Calculated properties

A surface Al atom (bonded to 7 Al, and to Cl and Mo of the adsorbate; 0.3 Å above the adsorbate-free surface's top heavy atom) beside the adsorbed product of the step MoCl5 → MoCl4* + Cl* on bare Al(111) (coverage 0.91 per nm²) was studied in r2SCAN+rVV10 (remark: the product may have lower forms), where its minimum Al–Al bond length equals 2.82 angstrom, its longest Al-Al bond distance equals 2.99 angstrom, its substrate–adsorbate bond distance d(Al–Cl) equals 2.31 angstrom and its substrate–adsorbate bond distance d(Al–Mo) equals 3.01 angstrom.